Computed values

Calculations on PdCuBe [P4/mmm, no. 123] (element: Pd) with r2SCAN, initial state alone yield a mean initial-state estimate of the Pd 3d5/2 binding energy of 336.22 eV and a range of the initial-state estimates of Pd 3d5/2 over the sites of 1.36 eV. With r2SCAN+rVV10, we obtain for LaPSe<sub>2</sub>S<sub>2</sub> [Pnnm, no. 58] a volume of 26.2 Å³ per atom.